Computed values

Crystal	Symmetry	Theory	Result	experiment
ClLiPbS	P4/mmm, #123	r²SCAN	ρ$_{calc}$ 4.83 g/cm^3; decomposition energy (negative if stable) 161 meV per atom; cohesive energy (E$_{coh}$) 3.37 eV atom⁻¹	-
HgNbO3	P21/c	r²SCAN	ρ$_{calc}$ 7.42 g/cm^3; decomposition energy (negative if stable) 62 meV per atom; cohesive energy (E$_{coh}$) 5.18 eV atom⁻¹	-
BaKP	P6$_3$/mmc, #194	r2SCAN+rVV10	ρ$_{calc}$ 3.72 g/cm^3; decomposition energy (negative if stable) -42 meV per atom; cohesive energy (E$_{coh}$) 3.14 eV atom⁻¹	-
Br$_6$CdIn$_4$	R32, #155	r2SCAN+rVV10	ρ$_{calc}$ 4.50 g/cm^3; cohesive energy (E$_{coh}$) 2.61 eV atom⁻¹	-
KO$_3$Tc	Pm$\bar{3}$m, #221	r²SCAN	ρ$_{calc}$ 5.27 g/cm^3; cohesive energy (E$_{coh}$) 4.93 eV atom⁻¹; density of states at the Fermi level 0.46 per eV per atom	-
Cu$_2$Si$_2$Y	I4/mmm, #139	r²SCAN	ρ$_{calc}$ 5.80 g/cm^3; cohesive energy (E$_{coh}$) 4.88 eV atom⁻¹; density of states at the Fermi level 0.23 per eV per atom	-
LiGeON	Pnma	r²SCAN	ρ$_{calc}$ 4.15 g/cm^3; decomposition energy (negative if stable) 35 meV per atom; cohesive energy (E$_{coh}$) 4.55 eV atom⁻¹	-
β-BiCsS$_2$	-	r2SCAN+rVV10	ρ$_{calc}$ 5.07 g/cm^3; decomposition energy (negative if stable) 30 meV per atom; cohesive energy (E$_{coh}$) 3.27 eV atom⁻¹	-
KCeIO6	P312	r²SCAN	ρ$_{calc}$ 4.22 g/cm^3; decomposition energy (negative if stable) 114 meV per atom; cohesive energy (E$_{coh}$) 4.25 eV atom⁻¹	-
Re2BeAlSi2	P4mm	r²SCAN	ρ$_{calc}$ 10.07 g/cm^3; cohesive energy (E$_{coh}$) 5.64 eV atom⁻¹; density of states at the Fermi level 0.542 per eV per atom	-
Sc3ZrCu4	Im-3m	r²SCAN	ρ$_{calc}$ 5.84 g/cm^3; cohesive energy (E$_{coh}$) 4.39 eV atom⁻¹; density of states at the Fermi level 0.653 per eV per atom	-
orthorhombic lanthanum chromite	-	r2SCAN+U	ρ$_{calc}$ 6.73 g/cm^3; decomposition energy (negative if stable) -127 meV per atom	density = 6.74 g/cm³ (perovskite)
CuTiZr	I4mm, #107	r2SCAN+rVV10	ρ$_{calc}$ 6.58 g/cm^3; decomposition energy (negative if stable) 16 meV per atom; cohesive energy (E$_{coh}$) 5.11 eV atom⁻¹; density of states at the Fermi level 0.49 per eV per atom	-
BaCdLi$_7$	P4/mmm, #123	r2SCAN+rVV10	ρ$_{calc}$ 2.17 g/cm^3; decomposition energy (negative if stable) 52 meV per atom; cohesive energy (E$_{coh}$) 1.68 eV atom⁻¹; density of states at the Fermi level 0.58 per eV per atom	-
Br$_4$P$_4$Sn$_7$	C2/m, #12	r²SCAN	ρ$_{calc}$ 4.53 g/cm^3; decomposition energy (negative if stable) 60 meV per atom; cohesive energy (E$_{coh}$) 3.07 eV atom⁻¹	-
orthorhombic zinc germanium nitride	-	r2SCAN+rVV10	ρ$_{calc}$ 6.12 g/cm^3; decomposition energy (negative if stable) -235 meV per atom; cohesive energy (E$_{coh}$) 4.23 eV atom⁻¹	-